Computed values

GGA-PBEsol predicts that Mg₂TeF₂ (space group I4/mmm, no. 139) has a frequency of the lowest Γ-point optical mode (negative values denote imaginary frequencies) of 83.17 cm-1.
GGA-PBEsol predicts that InMg₃Ni₂Rh₂ (space group Fmmm, no. 69) (under biaxial strain of +3% in the (100) plane) has a frequency of the lowest Γ-point optical mode (negative values denote imaginary frequencies) of 58.64 cm-1.